Simulation summary

When a surface Ir atom (bonded to H, O and 9 Ir; 1.2 Å below the adsorbate-free surface's top heavy atom; one of 2 alike) beside reacted SiH4 (split into SiH2 (on Ir and O) and 2 × H (on Ir)) on Ir(111)-(2×2)-O (θ = 1/4, fcc sites) (coverage 0.98 per nm²) is calculated with r2SCAN ΔSCF on r2SCAN+rVV10 geometries (remark: its lab check passed, but had no case like this; other products may be lower), the iridium 4f7/2 electron binding energy below the Fermi level after calibration against a single experimental peak is 60.62 eV, the Ir 4f7/2 CLS relative to the substrate component is -0.19 eV, the initial-state part of BE(Ir 4f7/2) − BE(substrate Ir 4f7/2) is -0.22 eV and the ΔBE_final(Ir 4f7/2) vs. substrate peak is 0.03 eV.